DFT results

We ran vdW-DF2 on HfTi2InC (P4/mmm, no. 123) and found that its density of states within about 0.4 eV of the Fermi energy is 0.827 states/eV per atom.
We ran PBEsol+SOC on SmNi2P2 (Fmmm, no. 69) and found that its density of states within about 0.4 eV of the Fermi energy is 1.631 states/eV per atom, its maximum atom-resolved spin moment is 5.253 μB and its magnitude of the largest atomic orbital magnetic moment is 1.687 μB.